BiInTe3 (P3m1, trigonal) was studied in r2SCAN+rVV10, where its energy of formation equals -0.31 eV per atom.